DFT results

transition state in the aqueous cleavage of the Sn-O bond of Sn(OH)3-OSn(OH)3 (a cluster model of SnO2) by OH⁻, 3 further explicit waters, etchant at 1 mol/L, hydrolysis; at this point: Sn-O breaks | ωB97M-V/SMD//B3LYP-D4 | Sn-O Wiberg bond order (bond to the leaving group): 0.06 | central Sn atomic charge (IAO): 1.95 e | IAO charge q(O) of the leaving atom: -0.90 e
ZnInGaO4 in R3m, W on Ga's site | DD-RSH-CAM | emission FWHM at room temperature for hole capture in charge state +2: 0.75 eV
S-decorated Σ9 (221)[1-10] symmetric tilt grain boundary in fcc Cu, on Cu sites, solute coverage 1.3 atoms/nm² | r2SCAN meta-GGA | smallest distance between an sulfur atom and any copper atom: 2.35 Å | Bader charge of the S solute: -0.80 e | segregation-induced normal expansion of the grain boundary, relative to the undecorated boundary: 0.02 Å
AlAs, O atom occupying an As lattice site, charge state -1, off-center O, free-carrier scattering neglected, defect concentration 1×10²⁰ cm⁻³ | r2SCAN + T-matrix and Boltzmann transport (remark: this method missed its lab check on dopants that give free carriers; the defect's scattering is probably a little low) | 200 K lattice thermal conductivity: 41.6 W/(m K) | 400 K lattice thermal conductivity: 25.9 W/(m K) | 600 K lattice thermal conductivity: 19.5 W/(m K)
gas-phase dissociation SnMeF → SnMe + F | CCSD(T)//ωB97X-D3(BJ) (remark: not checked against measurements) | bond dissociation energy at 0 K: 5.11 eV
trigonal V6C5 in No. 151 | optB88-vdW//rev-vdW-DF2 (remark: not checked against measurements) | formation energy: -0.61 eV/atom
P substituting for Al at the coincidence interface of Al3Sc(111) with two sheets of graphene, solute density one per 0.87 nm², 3:16 coincidence cell, 30° rotation, graphene strained by 1.8% and 1.8% | RPBE+D4 (remark: not checked against measurements; an idealized interface, with no sites tried inside the graphene) | solute segregation energy to the energetically preferred site from a substitutional site in bulk Al3Sc (negative if bound): -1.09 eV
cubic Ta in No. 229, Mg_Ta at the unstable stacking fault along the 1/2[1-11] slip path on (110) | RPBE on r2SCAN geometries (remark: not checked against measurements) | segregation energy at the site closest to the fault plane (negative = bound): -0.104 eV
GaN (000-1) face covered with adsorbed hydrogen, neutral Si atom on Ga's site, H-covered to 0.75 monolayer, 1.05 nm² periodic surface cell | r2SCAN+rVV10 (remark: the polar slab has an unscreened field) | Bader charge of the Si atom (in the fourth atomic layer): 3.13 e | Bader charge of the Si atom (in the sixth atomic layer): 3.13 e
cubic W in No. 229, exchange of a solute Zn atom with a neighboring W vacancy, jump distance 2.74 Å, fractional displacement (0.5, 0.5, 0.5) | PBEsol + a wind-force scattering model (remark: the same calculation in r2SCAN missed its lab check; the calculated sign isn't robust; its sign is often wrong in transition metals) | wind effective valence times resistivity, K, with the current parallel to the atomic jump (negative sign for a wind force along the electron flow): 0.000 micro-ohm cm
the gas-phase dissociative ionization e⁻ + SiF3O → SiF3⁺ + O + 2 e⁻ | CCSD(T)//ωB97X-D3(BJ) (remark: not checked against measurements) | reaction threshold energy from thermochemistry at 0 K: 14.02 eV
an isolated pair of neutral Sn and Xe atoms, lowest electronic state found, spin-unrestricted | scalar-relativistic ωB97M-V (remark: unlike r2SCAN's) | number of spin-up minus spin-down electrons with the atoms 0.7 Å apart: 4
thermal ALD of Al3Sc on Al/Sc-terminated Al3Sc(111) from ScCp3, then Al(N(CH3)2)3, then H2, doses: 10 Pa for 2 s then 100 Pa for 10 s then 100 Pa for 10 s, with 5 s purges | a mean-field microkinetic model on r2SCAN+rVV10//rev-vdW-DF2 (worse than guessing on published processes) (remark: this model missed its lab check; the precursor already loosens a ligand as it lands; the model has no sink for the precursor's carbon, so any that stays limits growth; saturation is unsure, as dense layers rebuild the surface; no growth of Al3Sc, with solid ScN favoured; that may be false, as this functional puts deposition too far uphill; not yet steady) | net GPC (Al, 400 °C): 0.00 atoms/nm² | net GPC (Sc, 400 °C): 0.047 atoms/nm²
reaction RuH2(PF3)4(g) + Al(CH3)3(g) → RuAl(s) + 4 PF3(g) + 1/2 C2H6(g) + 2 CH4(g) | ωB97M(2) with measured sublimation enthalpies and rev-vdW-DF2's formation energy of the solid (remark: the same calculation in ωB97M-V missed its lab check) | reaction enthalpy at 298 K: -0.07 eV
gaseous W(CO)(NO), name: carbonyl(nitrosyl)tungsten | ωB97M-V//ωB97X-D3(BJ) (remark: the quartet is spin-contaminated, so the true gap may differ much) | electronic energy of the quartet relative to the doublet: 0.15 eV
tetragonal AgPd5P in No. 123, r2SCAN lattice parameters and atomic positions | LAK + Boltzmann transport with a constant mean free path (remark: the same calculation in r2SCAN missed its lab check) | apparent carrier concentration from the magnitude of the mean Hall coefficient at 295 K: 3.72 ×10²² cm⁻³ | μH(295 K) per nm of mean free path: 1.23 cm²/(V s)